| Crystal | System | Theory | Remark | Result |
|---|---|---|---|---|
| a-InZnO (In:Zn = 2:1) | In atom (bonded to 5 O; 3.58 Å from the defect) at an O vacancy holding one H (charge +1; as H on metal; the missing O was bonded to 3 In; nearest metals In at 2.0 Å, In at 2.3 Å, In at 3.4 Å, In at 3.6 Å and In at 3.8 Å) | HSE06 on r2SCAN geometries | such values missed their lab check, which had only other elements; a learned potential made the glass | quadrupole coupling C_Q of ¹¹⁵In -172 MHz |
| a-InGaZnO (In:Ga:Zn = 10:1:1) | In atom (with a share of the trapped electrons; neighbours O at 2.11, 2.12 and 2.14 Å; H at 2.25 Å; nearest metal In at 2.87 Å; 1.47 Å from the defect) at an O vacancy with one H 2.3 Å away (charge -1; as H on metal; the missing O was bonded to 3 In; the metals nearest to the vacant site are In at 1.5 Å, In at 1.9 Å, In at 2.3 Å, In at 3.1 Å and In at 3.5 Å) | r²SCAN | such values missed their lab check, which had only other elements; a learned potential made the glass; it may ionize in a larger cell; metals trap two of the electrons, and in HSE06 such forms are almost never as stable as charge +1 | quadrupole coupling C_Q of ¹¹⁵In -161 MHz; field-gradient asymmetry η 0.46 |
| a-InGaZnO (In:Ga:Zn = 2:1:3) | In atom (bonded to 5 O at 2.09 to 2.17 Å), pristine structure from quench run 7 | r2SCAN with semicore states | such values missed their lab check, which had only other elements; a learned potential made the glass | quadrupole coupling C_Q of ¹¹⁵In 280 MHz |
| a-InGaZnO (In:Ga:Zn = 4:1:1) | In atom (bonded to 6 O; 2.79 Å from the defect) at interstitial H (charge +1; as a hydroxyl; nearest metals Ga at 2.7 Å, Ga at 2.7 Å, In at 2.8 Å, In at 2.8 Å and In at 3.0 Å) | r²SCAN | such values missed their lab check, which had only other elements; a learned potential made the glass | quadrupole coupling C_Q of ¹¹⁵In 237 MHz; field-gradient asymmetry η 0.53 |
| a-InGaO (In:Ga = 1:2) | In atom (bonded to 5 O; 3.61 Å from the defect) at an O vacancy holding two H (charge 0; as two H on metals; the missing O was bonded to 2 Ga; nearest metals Ga at 1.7 Å, Ga at 1.9 Å, Ga at 2.6 Å, In at 3.4 Å and In at 3.5 Å) | r²SCAN | such values missed their lab check, which had only other elements; a learned potential made the glass; includes a lasting rearrangement of the glass | quadrupole coupling C_Q of ¹¹⁵In -202 MHz; field-gradient asymmetry η 0.74 |
| a-InGaO (In:Ga = 1:1) | In atom (bonded to 5 O; 3.40 Å from the defect) at an O vacancy (charge +2; the missing O was bonded to 2 In and 1 Ga; nearest metals In at 2.3 Å, In at 2.4 Å, Ga at 3.3 Å, In at 3.4 Å and In at 3.6 Å) | HSE06 on r2SCAN geometries | such values missed their lab check, which had only other elements; a learned potential made the glass | quadrupole coupling C_Q of ¹¹⁵In 96 MHz |
| a-InZnO (In:Zn = 1:2) | In atom (bonded to 6 O at 2.13 to 2.32 Å), pristine structure from quench run 7 | r2SCAN with semicore states | such values missed their lab check, which had only other elements; a learned potential made the glass | quadrupole coupling C_Q of ¹¹⁵In -164 MHz |
| a-InGaO (In:Ga = 3:1) | In atom (bonded to 5 O at 2.06 to 2.18 Å), pristine structure from quench run 8 | r2SCAN with semicore states | such values missed their lab check, which had only other elements; a learned potential made the glass | quadrupole coupling C_Q of ¹¹⁵In 292 MHz |